Computed values

Σ3 (111)[1-10] symmetric tilt grain boundary of CsCl-structured NiAl with substitutional P on Ni sites, 1.76 solute atoms per nm²
functional: DFT (r2SCAN)
remark: not checked against measurements
E_seg at the most stable site vs. the same site type in bulk NiAl (negative if bound): -1.48 eV